Simulation summary

| crystal | system | theory | remark | result |
|---|---|---|---|---|
| thermal ALD of Ni2Si on Ni-terminated δ-Ni2Si(100) (axes b < a < c) from Ni(PF3)4, then SiH4 | doses: 10 Pa for 2 s then 100 Pa for 10 s, with 5 s purges | a mean-field microkinetic model on r2SCAN+rVV10//rev-vdW-DF2 (worse than guessing on published processes) | this model missed its lab check; growth from the precursor alone may be false; saturation is unsure, as dense layers rebuild the surface; unlimited, CVD-like growth from an endless supply of gas, off the film's composition | net Ni GPC at 100 °C 0.37 atoms/nm²; net Si GPC at 100 °C 0.74 atoms/nm²; net Ni GPC at 200 °C 1.9 atoms/nm²; net Si GPC at 200 °C 3.9 atoms/nm²; net Ni GPC at 300 °C 1.1 atoms/nm²; net Si GPC at 300 °C 2.1 atoms/nm² |
| thermal ALD of NiSi2 on Si-terminated NiSi2(111) from Ni(iPr-dad)2, then SiH4, then H2 | doses: 10 Pa for 2 s then 100 Pa for 10 s then 100 Pa for 10 s, with 5 s purges, iPr-dad: 1,4-diisopropyl-1,4-diazabutadiene | a mean-field microkinetic model on RPBE//rev-vdW-DF2 (worse than guessing on published processes) | this model missed its lab check; growth from the precursor alone may be false; the model has no sink for the precursor's carbon, so any that stays limits growth; no growth of NiSi2; that may be false, as this functional puts deposition too far uphill | net Ni GPC at 100 °C 0.00 atoms/nm²; net Si GPC at 100 °C 0.00 atoms/nm²; net Ni GPC at 200 °C 0.00 atoms/nm²; net Si GPC at 200 °C 0.00 atoms/nm²; net Ni GPC at 300 °C 0.00 atoms/nm²; net Si GPC at 300 °C 0.00 atoms/nm² |
| thermal ALD of NiSi on Ni/Si-terminated NiSi(111) from Ni(Me-amd)2, then Si2Cl6, then H2 | doses: 10 Pa for 2 s then 100 Pa for 10 s then 100 Pa for 10 s, with 5 s purges, Me-amd: N,N'-dimethylacetamidinate | a mean-field microkinetic model on optB88-vdW//rev-vdW-DF2 (worse than guessing on published processes) | this model missed its lab check; growth from the precursor alone may be false; the precursor already loosens a ligand as it lands; the model has no sink for the precursor's carbon, so any that stays limits growth; unlimited, CVD-like growth from an endless supply of gas, off the film's composition, with solid C favoured; the precursor alone deposits more if its residues can form a compound | net Ni GPC at 400 °C 2100 atoms/nm²; net Si GPC at 400 °C 0.00 atoms/nm² |